Q: What does DFT-r2SCAN give for Al₃In₂IrSc₃ [P6̄2m]?
A: The mean atomic volume is 19.5 A^3/atom.

Q: What does DFT-r2SCAN give for LaN₂V [C2]?
A: The mean atomic volume is 15.1 A^3/atom.

Q: What does r2SCAN+U+rVV10 give for KWCl₆ (potassium hexachlorotungstate(V)) [C2/c]?
A: The mean atomic volume is 27.3 A^3/atom.

Task: estimate the r2SCAN+U+rVV10 result for F₁₁NiPt₂ [Ibam].
Answer: mean atomic volume 13.0 A^3/atom

Q: What does r2SCAN+rVV10 give for C₁₉H₁₇ClO₂ [P1̄]?
A: The mean atomic volume is 9.3 A^3/atom.

Task: estimate the DFT-r2SCAN result for NaLi2In6 [Immm].
Answer: mean atomic volume 24.0 A^3/atom

Q: What does DFT-r2SCAN give for Cu₅Mg [P6̄2m]?
A: The mean atomic volume is 12.5 A^3/atom.

Task: estimate the DFT-r2SCAN result for Ga₃MgSc₅ [P6₃/mcm].
Answer: mean atomic volume 20.0 A^3/atom

Task: estimate the DFT-r2SCAN result for Al₃Ga₂NiSc₃ [P6̄2m].
Answer: mean atomic volume 17.0 A^3/atom

Task: estimate the DFT-r2SCAN result for Cr₂VW₃ [P4/mmm].
Answer: mean atomic volume 13.9 A^3/atom

Q: What does r2SCAN+rVV10 give for Cu(AsF₆)₂ (copper(II) hexafluoroarsenate) [P1̄]?
A: The mean atomic volume is 11.7 A^3/atom.

Task: estimate the DFT-r2SCAN result for Ga₆MnRu₅ [Immm].
Answer: mean atomic volume 13.6 A^3/atom